Computed values

acetic acid adsorbed on amorphous Ta2O5 with 4.7 OH per nm², coverage 0.79 per nm², reacted: split into C2H3O2 (on Ta) and H (on O), 1 O-H bond opened
functional: ωB97M-V//r2SCAN+rVV10
remark: not checked against measurements; one small patch, and a learned potential made the glass; the surface is metastable, as it has a lower form; other products may be lower
reactive adsorption energy from the gas (negative if exothermic): -1.50 eV

InMe3 adsorbed on bare Si(111), with adatoms and rest atoms (2×2), coverage 0.65 per nm², reacted: split into InCH3 (on Si) and 2 × CH3 (on Si), 2 In-C bonds opened
functional: rev-vdW-DF2//r2SCAN+rVV10
remark: the same calculation in r2SCAN+rVV10 missed its lab check; other products may be lower
reactive adsorption energy from the gas (negative if exothermic): -4.09 eV